Calculated properties

crystal	space group	method	energy of formation [eV per atom]
CoHf2Si2	P4/mbm	r2SCAN meta-GGA	-0.75
Cu3Ni	Cmmm	r2SCAN meta-GGA	0.06
CrO6TiV2	R3	r²SCAN+U	-2.66
C15H14N2OSe	P-1	r²SCAN+rVV10	-0.04
GeNi16P5	P-1	r2SCAN meta-GGA	-0.44
AsSb2SeY4	P2/m	r²SCAN+rVV10	-1.69
AlF8KSn2	P-1	r2SCAN meta-GGA	-3.01
Se3SiZr3	I4_132	r2SCAN meta-GGA	-1.39
IrNiO4	I4_1md	r²SCAN+U	-0.99
CoCr2P3	Pm	r2SCAN meta-GGA	-0.51
F8VYb2	P-1	r²SCAN+U	-3.89
Ir6La12Sn	Im-3	r2SCAN meta-GGA	-0.68
Y4Mg3Cd	P4/mmm	r2SCAN meta-GGA	-0.18
C12H7FO3	P-1	r²SCAN+rVV10	-0.31
CsCeTeCl2	Cmcm	r²SCAN+rVV10	-2.21
AtK3O6Rb2	C2/m	r2SCAN meta-GGA	-1.26
CrO4Ru	Cmmm	r²SCAN+U	-1.70
Au5GaMg	P4/mmm	r2SCAN meta-GGA	-0.24
Na3O6PaSr2	C2/m	r2SCAN meta-GGA	-2.82
Au5LiPd2	I4/mmm	r2SCAN meta-GGA	-0.23
Na3O8PdSc3	R-3m	r2SCAN meta-GGA	-2.61
Br5CsTh	C2/c	r²SCAN+rVV10	-1.97
Ba2Sr3Ga4	P21/c	r2SCAN meta-GGA	-0.42
CuMn2Pd6	Fmmm	r2SCAN meta-GGA	-0.33
LiRbSe3U	P2_1/m	r²SCAN+rVV10	-1.54
ZrPd7Ga2	I4/mmm	r2SCAN meta-GGA	-0.67
IrLaMg4	Pmma	r2SCAN meta-GGA	-0.34
AuLa6Sn2	P-62m	r2SCAN meta-GGA	-0.70
Ni6PdV	P4/mmm	r2SCAN meta-GGA	-0.06
AgMgZn2	I-4m2	r2SCAN meta-GGA	-0.07
Sr2Te4Zr	Pbam	r²SCAN+rVV10	-1.53
HfRhGe2	Pbam	r2SCAN meta-GGA	-0.65